Calculations on MoO2Cl2 adsorbed on a full inhibitor layer of butanethiol (bound by BuSH → C4H9S* + H*; 4.4 per nm²), less one molecule per cell, on bare NiSi(010), in the setting Pnma, whose b is the shortest axis (1.13 nm² cell) with optB88-vdW//r2SCAN+rVV10 (remark: not checked against measurements; it binds more strongly between the inhibitors; the reference layer relaxed to a lower form; the slab has a lower form) yield a molecular adsorption energy (negative if bound) of -0.74 eV.
Calculations on the reaction O-H* + HfCl4 → O-HfCl3* + HCl at a full inhibitor layer of (dimethylamino)trimethylsilane (bound by SiMe3(NMe2) + H* → SiC3H9* + C2H7N; 3.1 per nm²), less one molecule per cell, on hydroxylated monoclinic HfO2(-111), with 2.3 terminal OH and 2.3 bridging OH per nm² (1.31 nm² cell) with r2SCAN+rVV10 (remark: not checked against measurements; the reference layer relaxed to a lower form) yield a ΔE_rxn (separated reactants → separated products) of -1.52 eV.
Calculations on the reaction Ru(tmm)(CO)3 → Ru(tmm)(CO)2* + CO (Ru(tmm)(CO)3 = tricarbonyl(trimethylenemethane)ruthenium) at a full inhibitor layer of aniline (bound by aniline + OH* → C6H6N* + H2O; 4.3 per nm²), less one molecule per cell, on amorphous InGaZnO4 surface bearing 6.9 OH groups per nm² (1.16 nm² cell) with r2SCAN+rVV10 (remark: not checked against measurements; one patch of a glass that a learned potential made; the slab has a lower form) yield a reaction energy from the separated reactants to the adsorbed products of 2.06 eV and a ΔE_rxn (separated reactants → separated products) of 1.54 eV.
Calculations on tetrakis(ethylmethylamido)hafnium adsorbed on 4H-SiC(0001) surface with one OH group bonded to each topmost Si (1.80 nm² cell) with r2SCAN+rVV10 (remark: not checked against measurements; on the hexagonally stacked one of this polytype's two terraces) yield a molecular adsorption energy (negative if bound) of -0.82 eV.
Calculations on the reaction [C4H9S]* + TiI4 → I* + [C4H9S]TiI3* at a full inhibitor layer of butanethiol (bound by BuSH → C4H9S* + ½ H2; 5.6 per nm²), less one molecule per cell, on pristine (100) surface of TiN (1.78 nm² cell, gas at 10 Pa) with transition-state theory on optB88-vdW//r2SCAN+rVV10 (remark: not checked against measurements; from a constrained structure, not a true saddle; the reference layer relaxed to a lower form; the top is only an upper limit; the top may be a constrained point on the way into the layer; the top of the way in, as none of the reaction's own was located; with estimated vibrations) yield a log10 k_fwd (k_fwd in s⁻¹, adsorbed reactant) at 400 °C of -7.0.
With rev-vdW-DF2//r2SCAN+rVV10, we obtain for bis(acetylacetonato)dioxomolybdenum adsorbed on a full inhibitor layer of aniline (bound by aniline + OH* → C6H6N* + H2O; 4.5 per nm²), less one molecule per cell, on amorphous Al2O3 surface bearing 7.2 OH groups per nm² (1.11 nm² cell) (remark: not checked against measurements; crowded by its periodic images; one patch of a glass that a learned potential made; the slab has a lower form) a molecular adsorption energy (negative if bound) of -0.73 eV.
Calculations on H2 adsorbed on a full inhibitor layer of isopropanol (bound by iPrOH → C3H7O* + ½ H2; 3.8 per nm²) on clean (0001) facet of Ru (1.57 nm² cell, gas at 10 Pa) with transition-state theory on rev-vdW-DF2//r2SCAN+rVV10 (remark: r2SCAN+rVV10 missed its lab check on layers' densities and losses; the adsorbed molecule has a nearly broken bond) yield a log10 of the equilibrium site occupancy (fraction of sites) by the intact molecule at 250 °C, neglecting reactions of -7.4.
Calculations on the reaction C4H3S* + H2O → thiophene + OH* at a full inhibitor layer of thiophene (bound by thiophene → C4H3S* + ½ H2; 4.7 per nm²) on clean (111) facet of Cu (1.48 nm² cell) with r2SCAN+rVV10 (remark: the reference surface relaxed to a lower form; the surface rearranged as it relaxed) yield a ZPE contribution to the energy of the transition state measured from the separated reactants of -0.04 eV.
Calculations on the reaction O-H* + CoCp(CO)2 → O-Co(CO)2* + CpH (CoCp(CO)2 = dicarbonyl(cyclopentadienyl)cobalt) at a full inhibitor layer of (dimethylamino)trimethylsilane (bound by SiMe3(NMe2) + H* → SiC3H9* + C2H7N; 2.8 per nm²), less one molecule per cell, on amorphous SiO2 surface bearing 4.1 OH groups per nm² (1.45 nm² cell, gas at 10 Pa) with transition-state theory on optB88-vdW//r2SCAN+rVV10 (remark: not checked against measurements; one patch of a glass that a learned potential made; the slab has a lower form; with estimated vibrations) yield a base-10 logarithm of the per-site net rate in s⁻¹ at 150 °C, assuming no competing reactions of -16.3, a base-10 logarithm of the per-site net rate in s⁻¹ at 250 °C, assuming no competing reactions of -13.3 and a base-10 logarithm of the per-site net rate in s⁻¹ at 350 °C, assuming no competing reactions of -11.2.
With rev-vdW-DF2//r2SCAN+rVV10, we obtain for the reaction MoCl5 → MoCl4* + Cl* at a full inhibitor layer of octylphosphonic acid (bound by OctPO3H2 → PC8H18O3* + ½ H2; 5.4 per nm²) on clean (110) facet of W (1.48 nm² cell) (remark: not checked against measurements; an inhibitor lifts off the surface, over an unknown barrier; from a constrained structure, not a true saddle; includes a rearrangement of the surface; the adsorbed precursor is ionized, so this holds only at about one per cell; the inhibitors move aside, over an unknown barrier; the top may be a constrained point on the way into the layer) an activation barrier relative to the adsorbed state of 2.00 eV.
Calculations on an inhibitor layer of acetic acid (bound by AcOH → C2H3O2* + ½ H2) on bare cubic TaN(100), distorted (1.54 nm² cell, 0.6 molecules per nm²) with r2SCAN+rVV10 (remark: its electronic state is in doubt; r2SCAN+rVV10's magnetism here may be an artefact) yield a mean d(O-Ta) of the bonds to the surface of 2.12 Å, an average total Bader charge of the largest chemisorbed fragment of a molecule of -0.72 e and a μ_cell(inhibited) − μ_cell(uninhibited), positive for the positive end outward of 0.24 e Å.
Calculations on the reaction O-H* + Hf(NMe2)4 → O-Hf(NMe2)3* + HNMe2 (Hf(NMe2)4 = tetrakis(dimethylamido)hafnium) at a full inhibitor layer of pyridine (bound by pyridine → pyridine*; 1.9 per nm²) on amorphous RuO2 film on Ru(0001) bearing 3.8 OH/nm² (model of the native oxide on Ru) (1.57 nm² cell) with optB88-vdW//r2SCAN+rVV10 (remark: not checked against measurements; its electronic state is in doubt; one patch of a glass that a learned potential made; the reference layer relaxed to a lower form) yield a TS energy relative to separated reactants of -1.68 eV, a shift of the transition-state energy by the inhibitor, inhibited less uninhibited surface, each at its best site of 1.54 eV, a reaction energy from the separated reactants to the adsorbed products of -2.43 eV and a ΔE_rxn (separated reactants → separated products) of -2.55 eV.
With r2SCAN+rVV10, we obtain for the reaction O-H* + RuO4 → O-RuO3(OH)* on hydroxyl-covered hexagonal La2O3(0001) (OH coverage 10.0 nm⁻²) (1.20 nm² cell) (remark: this method missed its lab check on barriers; the slab has a lower form; the surface has many forms, and lower ones may exist) a TS energy relative to separated reactants of -0.52 eV.
With transition-state theory on optB88-vdW//r2SCAN+rVV10, we obtain for the reaction [C4H9O3P]H* + MoCl5 → [C4H9O3P]MoCl4* + HCl at a full inhibitor layer of butylphosphonic acid (bound by BuPO3H2 → PC4H10O3* + ½ H2; 5.4 per nm²) on bare Co(0001) (1.47 nm² cell, gas at 10 Pa) (remark: not checked against measurements; from a constrained structure, not a true saddle; the adsorbed precursor is ionized, so this holds only at about one per cell; with estimated vibrations) a log10 k_fwd (k_fwd in s⁻¹, adsorbed reactant) at 400 °C of -27.4.
With transition-state theory on optB88-vdW//r2SCAN+rVV10, we obtain for H2 adsorbed on amorphous WO3 with 4.1 OH per nm² (a model of tungsten's native oxide), carrying the product of O-H* + Ru(acac)3 → O-Ru(acac)2* + Hacac (1.46 nm² cell, gas at 10 Pa) (remark: not checked against measurements; one patch of a glass that a learned potential made; the precursor's own reaction is doubtful) a log10 of the equilibrium site occupancy (fraction of sites) by the intact molecule at 250 °C, neglecting reactions of -7.8.
With transition-state theory on HSE06-D3(BJ)//r2SCAN+rVV10, we obtain for the reaction aniline → NHPh* + H* (by N-H scission) on Ge(100)-(2×1), with one H on each dimer atom (1.28 nm² cell, gas at 10 Pa) (remark: r2SCAN+rVV10 missed its lab check on sticking probabilities; the product can fall back, so it assumes a further step that takes 1 s) a base-10 logarithm of the per-site net rate in s⁻¹ at 150 °C, assuming no competing reactions of -12.6, a base-10 logarithm of the per-site net rate in s⁻¹ at 250 °C, assuming no competing reactions of -12.8, a base-10 logarithm of the per-site net rate in s⁻¹ at 350 °C, assuming no competing reactions of -12.9 and a base-10 logarithm of the per-site net rate in s⁻¹ at 450 °C, assuming no competing reactions of -13.0.